With r2SCAN+rVV10, we obtain for ordered Sc0.5Ga0.5N (C2/m) a calculated lowest direct band-gap energy E_dir of 1.812 eV.

With PBEsol+DMFT, we obtain for a (1 0 0) slab of Bi2CoLa4 (I4/mmm) (7.4 Å thin film) a maximum dynamically screened moment of a d shell in the paramagnetic state of 0.107 μB, a maximum instantaneous local moment of a d shell of 1.404 μB and a quasiparticle mass enhancement of 1.033.

With r2SCAN, we obtain for a neutral Ag vacancy (12-fold site) in SrAg9Zn3 (P-1) (26-atom cell, from the pure elements) a defect formation energy of 0.82 eV.

Calculations on a (1 0 0) slab of Ag4Zn3 (I4/mmm) (4.6 Å thin film) with r2SCAN yield a vacuum work function of 3.86 eV.

With SOGGA11, we obtain for Ag4Au5Zn4 (P-1) (remark: doubtful) a DOS near EF (about ±0.4 eV) of 0.308 states/eV per atom.

Calculations on a 2D slab of Hf2PtS3Se3 (Cm) (1 ML) with r2SCAN+rVV10 yield an E_vac − E_VBM of 5.96 eV.

With HLE16, we obtain for AlAs2Ga2P (Imm2) a hole effective mass mh* harmonically averaged over directions of 0.245 mₑ.

With PBEsol, we obtain for CSi8Sn (Cm) a formation energy of 0.19 eV/atom.

Calculations on a (0 1 0) slab of Al2CuMgPd2Y3 (Amm2) (18.5 Å thin film) with r2SCAN+rVV10 yield a surface energy of 1.67 J/m2.

Calculations on the (100) surface of InGa2As2Sb (I-4m2) (8.4 Å film) with HSE06 yield an E_vac − E_CBM of 3.79 eV.

With rVV10, we obtain for a Sn-on-In substitution in InIr2U2 (P4/mbm) (on 1 of 6 sublattice sites) a DOS near EF (about ±0.4 eV) of 2.059 states/eV per atom, a spin polarization ratio near the Fermi energy of 53.49 %, a total spin moment per cell of 17.9 μB and a largest atomic spin magnetic moment of 1.403 μB.

Calculations on a Cs-on-K substitution (9-fold site) in Ruddlesden-Popper F7K3Ni2 (on 1 of 6 sublattice sites) with r2SCAN+rVV10 (remark: not the ground state) yield a calculated widest band gap in the vicinity of the Fermi level of 2.581 eV and a calculated HOMO-LUMO gap of 2.581 eV.

Calculations on a Zn-on-Cu substitution in CuIn2PSe2 (I-4m2) (on 1 of 5 sublattice sites) with PET-OMAD-S+D3(BJ) (machine-learned potential) yield an energy of substitution of -0.53 eV.

Calculations on the neutral N interstitial in C4Si2Ta3Ti3 (P-3m1) (48-atom supercell, elemental reference states) with r2SCAN yield a defect formation energy of -1.19 eV.

Calculations on a (1 0 0) slab of B2RuTi2 (P4/mbm) (5.8 Å thin film) with HSE06 yield a DOS near EF (about ±0.2 eV) of 0.400 states/eV per atom.

With r2SCAN, we obtain for Zr6BiSb (Pm-3) a DOS near EF (about ±0.4 eV) of 1.244 states/eV per atom.